Calculated properties

Crystal & Symmetry & Case & Theory & Remark & Result \\
\hline
HCHO/hydroxylated m-ZrO$_{2}$(-111), bridging OH density 4.5 nm⁻² & - & associative (non-dissociative) adsorption at 0.75 nm⁻² & rev-vdW-DF2//r2SCAN+rVV10 & not checked against measurements; a bond of the surface opens & adsorbate binding energy E$_{b}$ (more negative = stronger binding) -1.35 eV \\
CrB-type AlHf & - & r2SCAN-relaxed structure, a < c < b & PBEsol + Boltzmann transport with a constant mean free path & not checked against measurements & orbital magnetoresistance with the field perpendicular to the current (three-axis average, field × mean free path = 100 T nm) 1.2 %; orbital magnetoresistance with the field perpendicular to the current (three-axis average, field × mean free path = 1000 T nm) 31 %; longitudinal orbital MR (three-axis average, field × mean free path = 100 T nm) 0.55 %; longitudinal orbital MR (three-axis average, field × mean free path = 1000 T nm) 11 % \\
molybdenum disilicide & I4/mmm, no. 139 & - & r²SCAN & not checked against measurements & bulk ballistic conductance per unit area along [010] at 300 K 0.108 ×10¹⁵ S/m² \\
brookite TiO2 with 2 Pb for Ti and 2 O vacancies in 8 formula units & - & energetically preferred among sampled configurations, mechanically free, P21 structure & HSE06 on r2SCAN+rVV10 geometries & not checked against measurements; the brookite cell is probably only metastable; the brookite cell is partly reconstructed; the brookite cell's phonons weren't tested & theoretical E$_{g}$ 3.76 eV \\
F occupying the oxygen site in amorphous 1:1:2 In-Ga-Zn oxide & - & relative to half a molecule each of F$_{2}$ and O$_{2}$, electron chemical potential at the CBM, O site with original nearest neighbours Ga at 1.84, 1.88 Å and Zn at 1.97 Å & HSE06 (relaxed in HSE06) & a learned potential made the glass; not checked against measurements; one site in one model; includes a lasting rearrangement of the glass & E$_{f}$ (q = +1) -0.62 eV \\
dried amorphous SiO2, with strained, exposed Si and 1.4 free OH per nm² & - & Si atom (in Cl3Si; bonded to 3 Cl, and to O of the surface) of reacted SiCl4 (split into Cl3Si (on O) and Cl (on Si)), coverage 0.69 per nm² & r2SCAN ΔSCF on r2SCAN+rVV10 geometries & not checked against measurements; one small patch, and a learned potential made the glass; the surface is metastable, as it has a lower form; other products may be lower & Si 2p3/2 binding energy shift relative to Si bonded to 4 Cl in gas-phase SiCl$_{4}$ -0.74 eV; initial-state part of BE(Si 2p3/2) − BE(2p3/2 of Si bonded to 4 Cl in SiCl$_{4}$ gas) -0.19 eV; Si 2p3/2 final-state shift (screening part only) vs. Si bonded to 4 Cl in SiCl$_{4}$(g) -0.55 eV \\
4H-silicon carbide & P6$_{3}$mc, no. 186 & nitrogen incorporated on the carbon sublattice neighboring a silicon-site vacancy, lowest-energy configuration for each charge state & DD-r2SCAN & not checked against measurements & lowest principal value of the defect elastic dipole, q = -1, Fermi energy at the valence-band maximum (expansion positive) -3.6 eV; second-largest principal value of the elastic dipole tensor P$_{ij}$ at q = -1 with the Fermi level at the valence band edge (positive sign for expansion) -1.2 eV; highest principal component of the elastic dipole tensor, P$_{max}$ (charge state -1, Fermi level at the valence band maximum, positive for expansion of the host) 5.4 eV \\
Hf adatom on a freestanding InSe monolayer & - & - & dielectric-dependent range-separated hybrid r2SCAN & such values missed their lab check & double donor level (+2/+1) above E$_{v}$ 0.94 eV; double donor level (+2/+1) below E$_{c}$ 2.24 eV; defect level ε(+2/+1) with respect to the vacuum level -6.01 eV \\
conversion of the ring species cyclo[CCH$_{2}$CH$_{2}$CHCHCHCH$_{2}$CH]* to cyclo[CCCH$_{2}$CH$_{2}$CHCHCHCH$_{2}$]* with release of H* onto Rh(211) & - & - & harmonic transition-state theory on optB88-vdW//rev-vdW-DF2 & the same calculation in rev-vdW-DF2 missed its lab check on barriers & log10 of the forward rate constant in s⁻¹ at 200 °C 9.1; log10 of the forward rate constant in s⁻¹ at 300 °C 9.8; log10 of the forward rate constant in s⁻¹ at 400 °C 10.3; log10 of the reverse rate constant in s⁻¹ at 300 °C, per site at unit coverages 4.2 \\
IGZO & P2/m, no. 10 & magnesium incorporated on the zinc sublattice neighboring an oxygen self-interstitial, cation-ordered structure, lowest-energy configuration for each charge state & DD-r2SCAN & not checked against measurements & lowest principal value of the defect elastic dipole, q = -2, Fermi energy at the valence-band maximum (expansion positive) -2.1 eV; second-largest principal value of the elastic dipole tensor P$_{ij}$ at q = -2 with the Fermi level at the valence band edge (positive sign for expansion) 10.7 eV; highest principal component of the elastic dipole tensor, P$_{max}$ (charge state -2, Fermi level at the valence band maximum, positive for expansion of the host) 16.2 eV \\
the reaction C2H2* → CHC* + H* on Ni/Si-terminated NiSi(111) & - & - & rev-vdW-DF2 & this method missed its lab check & activation barrier relative to the adsorbed reactant 1.86 eV; E$_{a}$,app (from the gas-phase reactant) -0.96 eV \\
polar orthorhombic HfO$_{2}$ (space group 29) with cation-site Al at 6.25% and compensating O vacancies on 1.56% of the O sublattice & - & (001) epitaxial film, +2% biaxial strain, alloy modeled by one Hf$_{30}$Al$_{2}$O$_{63}$ SQS, polarization reversal of 32 formula units along the lowest path found without constraints & r2SCAN+rVV10 & - & volume per cation site at the transition state 33.97 Å3; theoretical E$_{g}$ (at the transition state) 4.02 eV \\
SnO2 (P42/mnm) with Ta on 4.17% of the Sn sites (1.1×10²¹ cm⁻³) & - & periodic array of neutral dopants, at the undoped r2SCAN lattice, no spin-orbit coupling & r²SCAN & the same calculation in HSE06 missed its lab check & rigid-band optical mass m*$_{opt}$ along c of the undoped crystal at matched electron density 0.356 m₀; basal-plane (⊥ c) electron conductivity mass of the pristine host under equivalent rigid-band n-type doping 0.435 m₀ \\
amorphous Si$_{3}$N$_{4}$, surface groups: 4.3 NH$_{2}$/nm² + 4.3 NH/nm² & - & reaction N-H* + MoCl5 → N-MoCl4* + HCl at a full inhibitor layer of benzoic acid (bound by PhCOOH + NH2* → C7H5O2* + NH3; 4.3 per nm²), 1.16 nm² periodic slab model & rev-vdW-DF2//r2SCAN+rVV10 & not checked against measurements; its edge-sharing tetrahedra may be unusually reactive; one patch of a glass that a learned potential made; the slab has a lower form & energy of the separated products relative to the separated reactants 2.01 eV \\
titanium disilicide & Fddd, no. 70 & vacancy-mediated migration of zinc, occupying the Si lattice site, associated with a missing Si atom, lattice constants in the order c > b > a & PBEsol on r2SCAN geometries & not checked against measurements; activation energies built on it missed their lab check & migration energy in the (001) plane 0.89 eV; upper-bound activation energy for migration in three dimensions 0.92 eV; maximum saddle-point energy of the dopant-moving jumps, with the lowest dopant–vacancy pair as zero 0.83 eV \\
vapor-phase elimination of atomic H from RuH$_{2}$(PF$_{3}$)$_{4}$ to give RuH(PF$_{3}$)$_{4}$ & - & - & PBE0-D3(BJ)//ωB97X-D3(BJ) & not checked against measurements & BDE(0 K) 3.06 eV \\
bare TiN(100) & - & reaction MoCp2H2 → MoH2(C5H5)* + C5H5* (MoCp2H2 = bis(cyclopentadienyl)dihydridomolybdenum) at a full inhibitor layer of butanethiol (bound by BuSH → C4H9S* + ½ H2; 5.6 per nm²), less one molecule per cell,, 1.78 nm² cell, gas at 10 Pa & transition-state theory on r2SCAN+rVV10 & not checked against measurements; from a constrained structure, not a true saddle; the final products' energy is unknown; the inhibitors move aside, over an unknown barrier; the reference layer relaxed to a lower form; with estimated vibrations & log₁₀ of the net reaction rate per surface site (s⁻¹) at 150 °C, side reactions ignored -37.8; log₁₀ of the net reaction rate per surface site (s⁻¹) at 250 °C, side reactions ignored -30.7; log₁₀ of the net reaction rate per surface site (s⁻¹) at 350 °C, side reactions ignored -25.9 \\
an adlayer of NH2 on Al-terminated γ-TiAl(110) & - & 1.37 nm² cell & RPBE//rev-vdW-DF2 & not checked against measurements; the surface itself rearranges; at best metastable in rev-vdW-DF2; lies above a mixture of thinner and denser layers in rev-vdW-DF2; may be far too high, as forms that rebuild the surface were set aside & mean formation energy per adsorbate at 14.6 per nm², against NH$_{3}$(g) and H$_{2}$(g) 0.15 eV \\
gas-phase dissociative ionization e⁻ + Ta(NtBu)Br → TaBr⁺ + NtBu + 2 e⁻ & - & - & ωB97M-V//ωB97X-D3(BJ) & not checked against measurements; a ground state's spin is unsure; spin-contaminated & 0 K thermochemical threshold energy 13.34 eV \\
w-GaN with 12.5% Zr and 4.17% compensating vacancies on the cation sublattice & - & cell and ions relaxed to zero stress, single Ga$_{40}$Zr$_{6}$N$_{48}$ SQS cell & PBEsol & not checked against measurements & longitudinal wave velocity along the c axis at constant electric displacement 6.90 km s⁻¹ \\
YAG (YAG) & - & zinc incorporated on the aluminum sublattice, Wyckoff position 24d, coordinated by 4 O at an average distance of 1.77 Å & DD-RSH-CAM & - & d$_{min}$(Zn–O), q = -1 1.93 angstrom; distance of the Zn atom from the lattice site, charge -1 0.00 angstrom \\
gaseous Se(CF3)Cl⁻ & - & doublet, anion of: chloro(trifluoromethyl)selenium & ωB97X-D3(BJ) & - & Se Hirshfeld charge -0.22 e; Hirshfeld charge of the trifluoromethyl group -0.25 e; Cl Hirshfeld charge -0.53 e; Se Hirshfeld spin population 0.59; Hirshfeld-integrated spin density ρ$_{s}$ on the trifluoromethyl group 0.04; Cl Hirshfeld spin population 0.36 \\
interstitial Mo in amorphous Ni$_{50}$Ta$_{50}$ & - & geometry-optimized from the largest cavities, site average & r²SCAN & this method missed its lab check; a learned potential made the glass; single hops understate the barrier to diffusion & lowest hopping barrier (single jump) 1.49 eV \\
the gas-phase oxidative addition RhCl(PF3) + NH3 → RhH(NH2)Cl(PF3) & - & - & ωB97X-D3(BJ) & a species has a lower, rearranged form & Hirshfeld partial charge on Rh in the reaction product 0.34 e \\